Simulation summary

| Crystal | Case | Functional | Remark | Result |
|---|---|---|---|---|
| excess Sr atom in non-crystalline InGaZnO4 | total charge +2, sample mean over the set of cells | r²SCAN | a learned potential made the glass | Bader charge of Sr at the transition state of migration 1.58 e; total magnetic moment at the transition state of migration 0 μB; dNN(Sr) at the migration transition state 2.25 angstrom; distortion energy of the amorphous matrix at the saddle point for migration 4.17 eV |
| one Sr adatom on unsupported graphene with a double vacancy whose 4 dangling bonds are each capped by one H | at the site where it adsorbs | r²SCAN+rVV10 | - | net atomic charge of Sr from Bader analysis 1.40 e; Sr magnetic moment (Hirshfeld) 0.00 μB; net spin moment 0 μB; shortest Sr–C interatomic distance 2.50 angstrom |
| interstitial Sr atom in OSG (SiCOH) with two methyl groups per three Si atoms | charge state q = +1, lowest-energy site per supercell, averaged over supercells | r²SCAN | the glass is a bond-switching model | net atomic charge of Sr from Bader analysis 1.21 e; net spin moment 1 μB |